DFT results

O_i in low-density a-InGaZnO4 (ρ = 5.53 g/cm³), site with a peroxide configuration at q = 0, O–Ga = 1.87 Å and O–Zn = 1.95 Å on one O, O–Zn = 1.96 and 2.19 Å on the other / DD-PBE0 (remark: a learned potential made the glass; not checked against measurements, and a related check on crystals missed; one site in one model; includes a lasting rearrangement of the glass) / transition level below conduction band (0/-2) 1.50 eV / transition level above valence band (0/-2) 2.22 eV